DFT results

Fddd InOF(011) on Fm-3m LaP(100) by r2SCAN+rVV10 => interfacial work of separation 0.97 J/m², shortest interatomic distance across the interface 2.41 Å, interfacial dipole shift 0.43 eV